Calculations on the (001) face of monoclinic Si₆O₁₁S₂ in #5 with r2SCAN meta-GGA (remark: may be polar) yield a surface energy of 0.74 J/m².